## (benzene)(1,3-cyclohexadiene)ruthenium adsorbed on amorphous HfO2 with 6.7 OH per nm², 0.84 intact molecules per nm²
HSE06-D3//r²SCAN+rVV10 results
remark: not checked against measurements; one small patch, and a learned potential made the glass
adsorption energy, negative when adsorption is favourable: -1.52 eV

## amorphous InGaZnO4 of low density (4.75 g/cm³), O atom (bonded to 1 In, 2 Ga and 1 Zn; 2.89 Å from the defect) at interstitial H (charge -1; as a hydroxyl; nearest metals Ga at 2.3 Å, Zn at 2.4 Å, In at 2.6 Å, Zn at 2.9 Å and In at 3.0 Å)
DFT-r2SCAN results
remark: such values missed their lab check; a learned potential made the glass; metals trap two of the electrons, and in HSE06 such forms are almost never as stable as charge +1
C_Q(¹⁷O): 2.93 MHz
asymmetry η_Q of the quadrupole coupling tensor: 0.41

## rutile TiO2 with 2 Sc for Ti and 1 O vacancy in 8 formula units, lowest arrangement found, (001) film at +2% biaxial strain, space group Imm2, the ideal rutile cell's axes a ≤ b
r²SCAN+rVV10 results
remark: this method missed its lab check; r2SCAN+rVV10 missed a lab check of how strain shifts anatase's soft mode; undoped rutile TiO2 comes out much too soft
soft-mode frequency along the a axis: 92 cm^-1
soft phonon frequency for polarization along b: 92 cm^-1
frequency of the c-polarised soft phonon: 272 cm^-1
fraction of the a-axis ionic permittivity due to the soft mode: 0.11
b-axis soft-mode contribution normalized to the b-axis ionic dielectric constant: 0.11
proportion of the ionic dielectric response along c arising from the soft phonon: 0.48

## defect complex V_O + 2 H near the heterointerface of a monoclinic HfO2(001) film on amorphous SiO2, m-HfO2 side of interface 2, defect-interface separation 0.5 Å
DFT-HSE06 results
remark: one site in one model; the passivant doesn't stay bonded at the defect; this method missed its lab check
isotropic HFCC (29Si) of the atom with the largest spin population, charge state +3: -1391.2 MHz